First-principles data

Task: estimate the LDA result for substitutional Al on the Sn site in Sn2GeTe4 [No. 2] (1 of 10 replaced) (remark: doubtful: it includes the strain energy of another functional's geometry).
Answer: substitution energy E_sub -0.38 eV

Task: estimate the PBEsol result for substitutional In on the Ge site in YGe [No. 62] (1 of 16 replaced).
Answer: substitution energy E_sub 1.03 eV

Q: What does MACE-MPA-0 (machine-learned potential) give for substitutional Pd on the Cu site in copper(III) oxide [No. 43] (1 of 12 replaced)?
A: The substitution energy E_sub is 0.56 eV.

Q: What does PET-OMat-S+D3(BJ) (machine-learned potential) give for substitutional Mg on the Cd site (site 2 of 2) in Cd3Hg2Se5 [No. 8] (1 of 9 replaced)?
A: The substitution energy E_sub is -1.30 eV.

Task: estimate the PET-OMAD-S (machine-learned potential) result for substitutional C on the N site in In2Ga2NSb3 [No. 5] (1 of 4 replaced).
Answer: substitution energy E_sub 1.73 eV

Task: estimate the PBEsol result for Ta substituting for Y in Y2RuAgC [P4/mmm] (1 in 12).
Answer: substitution energy E_sub 1.52 eV

Task: estimate the BEEF-vdW result for substitutional Nb on the Ta site (site 2 of 3) in TiTa3Mo4 [No. 123] (1 of 12 replaced).
Answer: substitution energy E_sub 0.09 eV

Task: estimate the OFR2 result for substitutional Cu on the Zn site in wurtzite-derived zinc silicon nitride (1 of 8 replaced) (remark: doubtful: it includes the strain energy of another functional's geometry).
Answer: substitution energy E_sub 2.18 eV